Simulation summary

We ran SevenNet-l3i5 (machine-learned potential) on tetragonal AsRhTh in P$\bar{4}$2m, No. 111 and found that its volume is 23.4 Å³/atom.

When tetragonal Bi$_2$CuLu in P4/nmm, No. 129 is calculated with DFT-r2SCAN, the volume is 23.9 Å³/atom.